Calculated properties

monoclinic CSi2O6 in C2 by WC → calculated band gap 6.4 eV
Tl2SnCl6 in Fm-3m, -0.8% biaxial strain in the (110) plane by PBE → mean electron effective mass 0.54 m_e
MnNiF4 in Cmmm, -2% biaxial strain in the (001) plane by PBEsol → net magnetic moment 0.5 μB/atom
K2NiF4-type SnSr2O4 in I4/mmm, +2.4% biaxial strain in the (100) plane by PBE → volume 16 Å³/atom